Calculated properties

hydroxylated monoclinic HfO2(-111), with 2.3 terminal OH and 2.3 bridging OH per nm², Hf atom (in C8H13HfO; bonded to O and 6 C, and to 2 O of the surface) of the adsorbed product of the step O-H* + Hf(MeCp)2Me(OMe) → O-Hf(MeCp)Me(OMe)* + MeCpH, coverage 0.76 per nm²; PBEsol ΔSCF on r2SCAN+rVV10 geometries (remark: its lab check passed, but had no case like this; its calibration, in a metal, may not carry over; the product may have lower forms; less sure for a transition metal in a compound); Hf 4f7/2 BE (vs. E_vac of the adsorbate-free surface, one-point calibration to experiment): 20.72 eV